According to PET-OMat-S (machine-learned potential), WTiGe2Si2 [F222, #22] has an average volume per atom of 14.7 Å³/atom.